First-principles data

compound & symmetry & case & method & net magnetic moment μ [μ_B/atom] \\
\hline
Co₅Cu & P-62m & +3.6% uniaxial strain along [1-100] & DFT-PBEsol & 1.38 \\
BGe₂V & R3m & - & DFT-PBE & 0.79 \\
FeMnNi₃Pd₃ & P-4m2 & - & DFT-r2SCAN & 1.28 \\
NbO₄Ru & Cmmm & - & DFT-r2SCAN & 0.20 \\
Fe₂HfSi₂ & Pbcm & - & DFT-PBE & 0.23 \\
F₄MnNa & P2₁/c & +2% biaxial strain in the (001) plane & DFT-PBE & 0.67 \\
BiTe₄V & P-6m2 & - & DFT-r2SCAN & 0.18 \\
SSeV & P3m1 & - & r²SCAN+rVV10 & 0.30 \\
Li₂MnO₂ & P-3m1 & +1.5% uniaxial strain along [0001], other dimensions held & PBE+U & 1.00 \\
SbVO4 & Cmmm & on the lattice of SbNbO4 & revPBE & 0.21 \\
Bi2MnAlO6 & R3 & - & LAK & 0.40 \\
MnSn & P2₁3 & on the lattice of MnGe & rev-vdW-DF2 & 0.84 \\